Calculated properties

Task: estimate the rev-vdW-DF2 result for indium replacing silicon (site 4 of 4) in TaSi₄C₅ (space group P3m1, #156) (substitution level 1/28).
Answer: near-Fermi-level density of states (DOS, window half-width ≈ 0.4 eV) 0.196 states/eV per atom

Task: estimate the r²SCAN result for a (010) slab of Sn₂Sb₂SeTe₄ (space group Cm, #8) (6.1 Å thin film).
Answer: ionization energy 4.27 eV

Task: estimate the PBEsol result for a (100) slab of NiPtTi₂Si₂ (space group Pmn2₁, #31) (5.6 Å thin film).
Answer: γ_surf 2.65 J m-2

Q: What does vdW-DF2 give for a neutral vacancy on the tungsten sublattice in TiWS₂Te₂ (space group P6̄m2, #187) (calculated in a cell of 24 atoms)?
A: The largest atomic spin magnetic moment is 0.019 Bohr magnetons.